DFT results

Crystal  Space group  System  Theory  Remark  Result  experimental value
the aqueous cleavage of the Si-N bond of SiH2(NH2)-NHSiH3 (a cluster model of hydrogen-rich nitride or polysilazane) by HF with H3O⁺  -  3 further explicit waters, etchant at 1 mol/L, its parts already together, an alternative to the lowest path found, associative path  PBE0-D3(BJ)/SMD//B3LYP-D4  this method missed its lab check; rough, as a constrained structure stands in for a saddle; ωB97M-V's Si-N barriers are far below those from measured etch rates  effective activation Gibbs energy at 25 °C (maximum rise above the lowest preceding minimum, reactants included) 25.5 kJ/mol  -
Ti(CH$_3$CH(CH$_3$)O)(NH$_3$)* → Ti(NH$_3$)* + CH$_3$CH(CH$_3$)O* on the N/Ti-terminated TiN(100) surface  -  -  harmonic transition-state theory on rev-vdW-DF2  this method missed its lab check on barriers  log10(k$_1$/s⁻¹), forward step, T = 200 °C -0.7; log10(k$_1$/s⁻¹), forward step, T = 300 °C 1.9; log10(k$_1$/s⁻¹), forward step, T = 400 °C 3.7  -
clean (0001) facet of Ru  -  reaction [C11H19O2]* + Hf(NMe2)4 → NMe2* + [C11H19O2]Hf(NMe2)3* (Hf(NMe2)4 = tetrakis(dimethylamido)hafnium) at a full inhibitor layer of 2,2,6,6-tetramethyl-3,5-heptanedione (enol) (bound by Hthd → C11H19O2* + ½ H2; 1.9 per nm²), 1.57 nm² periodic slab, gas held at 10 Pa  transition-state theory on r²SCAN+rVV10  not checked against measurements; from a constrained structure, not a true saddle; the final products' energy is unknown; with estimated vibrations  lg(r$_{net}$ / s⁻¹) per site, competing pathways excluded, T = 150 °C -35.1; lg(r$_{net}$ / s⁻¹) per site, competing pathways excluded, T = 250 °C -29.7; lg(r$_{net}$ / s⁻¹) per site, competing pathways excluded, T = 350 °C -25.9  -
clean (110) facet of Mo  -  N,N-dimethylaniline adsorbed, slab cell with a surface area of 1.12 nm²  r²SCAN+rVV10  -  nearest-neighbour distance from the molecule's C to surface Mo 2.20 angstrom; nearest-neighbour distance from the molecule's N to surface Mo 2.35 angstrom; max. intramolecular C-C elongation (adsorbed vs. gas phase) 6 %; total Bader charge of the adsorbed molecule -1.02 e  -
the reaction CH2OH* → HCHO* + H* on Si-terminated NbSi2(10-12)  -  -  rev-vdW-DF2  -  r(O···H) of the scissile bond in the transition structure 1.44 angstrom; transition-state imaginary-mode wavenumber with immobile slab atoms, sign dropped 1252 cm-1; q$_{ads}$(TS), net Bader charge -1.14 e; ZPE correction to the forward barrier -0.20 eV  -
gas-phase dissociative electron attachment e⁻ + MoCp(OH)2 → MoCp(OH) + OH⁻  -  -  PBE0-D3(BJ)//ωB97X-D3(BJ)  not checked against measurements; a ground state's spin is unsure  thermodynamic threshold energy at 0 K 1.99 eV  -
diamond cubic silicon  -  interstitial fluorine atom complexed with a substitutional germanium dopant, charge +1, atom: Ge with 4 Si at 2.36 to 2.40 Å, part of the defect  r²SCAN ΔSCF  such values missed their lab check; one k-point can split like atoms by about 0.3 eV  Ge 2p binding energy minus that of germanium substituting for silicon in charge state 0 0.36 eV; Ge 2p initial-state CLS vs. Ge_Si (q = 0) 0.35 eV; final-state screening term in ΔE$_B$(Ge 2p) relative to Ge_Si(q = 0) 0.01 eV  -
HfN  Fm-3m  F trapped at a vacancy of Hf, F next to 3 Hf and 4 N, including the vacancy's formation, F taken from HF with release of H2, removed Hf referred to the pure element  r²SCAN+rVV10 on rescaled r²SCAN geometries  not checked against measurements  solution energy without ZPE correction 2.81 eV; heat of solution with the ZPE correction calculated in r2SCAN 2.78 eV  -
beta1-Cu3Al  Fm-3m  -  r²SCAN  the lattice has imaginary phonons at 295 K in one or more functionals  unit-cell edge length a 5.781 angstrom  a = 5.84 Å (β1, unstable phase, about 300 C)
aqueous-phase Si(NH$_2$)$_3$-OSiH$_3$  -  reactant state, dash marks the bond to be attacked  B3LYP-D4/C-PCM  -  Si–O distance to the leaving group 1.659 angstrom  -
a-HfO$_2$ (6.7 OH/nm²)  -  reaction [C2H3O2]* + Ru(tmm)(CO)3 → [C2H3O2]Ru(tmm)(CO)2* + CO (Ru(tmm)(CO)3 = tricarbonyl(trimethylenemethane)ruthenium) at a full inhibitor layer of acetic acid (bound by AcOH + OH* → C2H3O2* + H2O; 6.7 per nm²), less one molecule per cell,, 1.19 nm² periodic slab, gas held at 10 Pa  transition-state theory on HSE06-D3(BJ)//r²SCAN+rVV10  not checked against measurements; an unconfirmed saddle; one patch of a glass that a learned potential made; with estimated vibrations  lg(r$_{net}$ / s⁻¹) per site, competing pathways excluded, T = 150 °C -15.5; lg(r$_{net}$ / s⁻¹) per site, competing pathways excluded, T = 250 °C -12.6; lg(r$_{net}$ / s⁻¹) per site, competing pathways excluded, T = 350 °C -10.7  -
zinc-blende Si$_{0.5}$Ge$_{0.5}$  -  nitrogen dopant on a silicon site, ordered alloy, q = -1  r²SCAN  such values missed their lab check; metastable, as the same atoms form a lower defect; one k-point can split like atoms by about 0.3 eV; the frozen core may make Si's shifts 10 to 20% too large  initial-state contribution to the Si 2p XPS binding-energy shift from the pristine crystal, averaged over 3 atoms 3.3 Å from the defect centre -0.33 eV; initial-state contribution to the Si 2p XPS binding-energy shift from the pristine crystal, averaged over 6 atoms 3.9 Å from the defect centre -0.12 eV; initial-state contribution to the Si 2p XPS binding-energy shift from the pristine crystal, averaged over 3 atoms 4.6 Å from the defect centre -0.49 eV  -
gas-phase reaction W(NMe2)6 → WH(NMe2)5 + MeN=CH2  -  -  r²SCAN-D4//PBE0-D3(BJ)  not checked against measurements  enthalpy of reaction at 298 K 177.2 kJ/mol  -
dissociative electron attachment to gas-phase IrCl₂(OH) yielding IrCl(OH)⁻ + Cl  -  -  r²SCAN-D4//ωB97X-D3(BJ)  not checked against measurements; a ground state's spin is unsure  thermodynamic threshold energy at 0 K 0.53 eV  -
gaseous Al(NEtMe)2⁺  -  singlet, cation of: bis(ethylmethylamido)aluminium  ωB97X-D3(BJ)  -  zero-point energy 6.065 eV  -
beta-lanthanum  -  r2SCAN lattice parameters and atomic positions  HSE06 + Boltzmann transport with a constant relaxation time  the same calculation in r2SCAN missed its lab check on Hall coefficients for a constant mean free path; the structure isn't fully relaxed; the lattice has imaginary phonons at 295 K in one or more functionals  weak-field ordinary Hall coefficient at 295 K 0.182 ×10⁻¹⁰ m³/C  -
a-SiO$_2$ (4.1 OH/nm²)  -  surface O atom (bonded to Si, and to Al of the adsorbate; 2.2 Å below the adsorbate-free surface's top heavy atom) beside reacted AlHMe2 (split into C2H6Al (on O) and H (on Si)), adsorption density 0.69 nm⁻²  HSE06 ΔSCF on r²SCAN+rVV10 geometries  its lab check passed, but had no case like this; one small patch, and a learned potential made the glass; the surface is metastable, as it has a lower form; other products may be lower  E$_B$(O 1s) (adsorbate-free surface E$_{vac}$ = 0, calibrated to one experimental line) 536.78 eV; O 1s core-level shift with respect to the substrate line -1.39 eV  -
adatom of H on free-standing monolayer WS2 (2H) under 2% biaxial tension  -  -  rev-vdW-DF2  -  most stable charge state for E$_F$ at midgap 1 e  -
gaseous AlHCl2  -  name: dichlorohydridoaluminium  binary-encounter-Bethe (BEB) theory on Hartree-Fock orbitals with an ωB97M-V threshold  not checked against measurements  maximum total EI cross section 9.34 Å²; electron energy E$_{max}$ at peak ionization cross section 66 eV  -
second intermediate in the aqueous cleavage of the Si-O bond of SiH(OSiH3)2-OSiH3 (a cluster model of hydrogen silsesquioxane) by HF with H3O⁺  -  3 further explicit waters, etchant at 1 mol/L, its parts already together, associative path; at this point: adduct  ωB97M-V/SMD//B3LYP-D4  -  WBI(Si–O_leaving) 0.32; IAO net charge q(Si) of the central atom 1.67 e; IAO atomic charge on the departing O atom -0.85 e; bond order (Wiberg) of the new Si–F linkage 0.51  -
an interstitial O2 molecule in amorphous InGaZnO4 (cooled at 270 K/ps)  -  mean over sites beside voids  HSE06 (relaxed in HSE06)  a learned potential made the glass; not checked against measurements, and a related check on crystals missed  transition level ε(0/2−) measured down from the CBM 0.60 eV; transition level ε(0/−) measured down from the CBM 0.79 eV; transition level ε(−/2−) measured down from the CBM 0.40 eV  -
(100) HfF$_4$ surface  -  reaction Hf(acnac)2* + 2 F* → Hf vacancy + HfF2(acnac)2(g) (acnac = 4-iminopent-2-en-2-olate) at a top Hf atom (originally bonded to 6 F), A = 1.52 nm² per surface cell  RPBE//r²SCAN+rVV10  not checked against measurements; a state may be metastable  ΔE$_{des}$ of the etch product -0.53 eV  -
4H-silicon carbide  -  cobalt dopant on a silicon site, 4H structure, h site of the Si sublattice, defect charge +1, 1 × 10^20 defects per cm³, scattering by free carriers omitted, mean over directions  PBEsol (partly with r²SCAN force constants) + T-matrix and Boltzmann transport  the same calculation in r2SCAN missed its lab check on dopants that give free carriers; from a small supercell, whose images affect the defect strongly  lattice thermal conductivity at room temperature with defect scattering from the mass difference only 264 W m-1 K-1  -
porous organosilicate glass (SiCOH) with two methyl groups to three Si (modelled as Si27C18O45H54)  -  one CH4 molecule, at one cell's bottleneck, centred 2.66 Å from the nearest atom of the undisturbed glass, closest contact H to H 2.25 Å  PBE0-D3(BJ) on r²SCAN+rVV10 geometries  not checked against measurements; the glass is a bond-switching model; one of the path's saddles is unconfirmed, so the barrier may be too low  permeation activation energy E$_P$ (maximum along the most favorable pathway through the glass, measured from the free gas) -0.18 eV; activation energy for diffusion, from the most stable site to the top of the easiest path through the glass 0.11 eV  -